Computed values

At the rev-vdW-DF2//r²SCAN+rVV10 level, ClF3 on aminated m-HfO2(001) with 3.8 nm⁻² of bridging NH2 and 3.8 nm⁻² of bridging OH (coverage 0.95 per nm², reacted: split into FCl (unbound) and 2 × F (on Hf), 2 Cl-F bonds opened) (remark: not checked against measurements; the surface is metastable, as it has a lower form; other products may be lower) shows an energy of reactive adsorption from the gas phase, negative for exothermic adsorption of -3.29 eV.
At the RPBE-D3//r²SCAN+rVV10 level, O2 adsorbed on Ge(111), with one H on each top Ge atom (coverage 0.80 per nm², reacted: O2H (with H from the surface, on Ge)) (remark: not checked against measurements; other products may be lower) shows an energy of reactive adsorption from the gas phase, negative for exothermic adsorption of -1.39 eV.
According to rev-vdW-DF2//r²SCAN+rVV10, OH adsorbed on GaAs(110), with one OH on each top Ga and one H on each top As (coverage 0.74 per nm², reacted: OH2 (with H from the surface, unbound)) (remark: not checked against measurements; the surface is metastable, as it has a lower form; other products may be lower) has an energy of reactive adsorption from the gas phase, negative for exothermic adsorption of -2.94 eV.
At the r²SCAN+rVV10 level, SiH2Cl2 on the GaN(0001) surface with three F atoms per four top-layer Ga (coverage 0.95 per nm², reacted: split into SiH2Cl (on F and Ga) and Cl (on Ga), 1 Si-Cl bond opened) (remark: not checked against measurements; the slab has an unscreened polarization field; other products may be lower) shows an energy of reactive adsorption from the gas phase, negative for exothermic adsorption of -1.96 eV.
At the RPBE-D3//r²SCAN+rVV10 level, HBr adsorption on fluorinated monoclinic ZrO2(001), bridging F coverage 7.5 nm⁻² (coverage 0.93 per nm², reacted: split into Br (on Zr) and H (on O), 1 Br-H bond opened) (remark: not checked against measurements; other products may be lower) shows an energy of reactive adsorption from the gas phase, negative for exothermic adsorption of -0.96 eV.
At the ωB97M-V//r²SCAN+rVV10 level, O2 on amorphous Si3N4 with fluorine at 4.3 per nm² and NH at 4.3 per nm² (coverage 0.86 per nm², reacted: split into O (on N) and O (on Si), 1 O-O bond opened) (remark: not checked against measurements; one small patch, and a learned potential made the glass; the surface is metastable, as it has a lower form; other products may be lower) shows an energy of reactive adsorption from the gas phase, negative for exothermic adsorption of -0.14 eV.